Crystal; Space group; Case; Functional; Remark; Substitution energy [eV]
tetragonal TiAu4Zn3; P4/mmm, #123; Ni substitutional on Au (NiAu), 1 in 16; HSE06; -; 0.17
rhombohedral Al4C3; -; As substitutional on C (AsC) (5-fold site), 1 in 27; r2SCAN; -; 3.17
rhombohedral Na2MnTeO6; R3, #146; Fe substitutional on Mn (FeMn), 1 in 4; r2SCAN; doubtful; 2.48
rhombohedral Al6BAs7; R3m, #160; Be substitutional on B (BeB), 1 in 4; PET-OMat-S (machine-learned potential); -; -1.54